Calculated properties

Formula, Symmetry, System, Functional, Remark, Result
Pt2Sc2Mg(100), P4/mbm, 11.2-Å-thick slab, DFT (PBEsol), doubtful, density of states within about 0.2 eV of the Fermi energy 0.807 states/eV per atom
ordered ZnS0.2Te0.8, Cm, "substitutional I impurity at the Te site (ITe) (site 2 of 2), site fraction 1/12", SCAN+rVV10, -, computed largest eigenvalue gap in the neighborhood of the Fermi level 1.363 eV; computed E_LUMO − E_HOMO 0.000 eV
1T-vanadium disulfide, -, "substitutional Sb impurity at the S site (Sb_{S}), site fraction 1/18", HSE06+D3(BJ), doubtful, net spin magnetic moment per cell 4.505 μB; highest spin moment of any atom 1.585 μB
NiCu2Zn3, P-3m1, "Ag substituting for Cu (site 3 of 3), 1 in 12", HSE12s, -, density of states within about 0.4 eV of the Fermi energy 0.258 states/eV per atom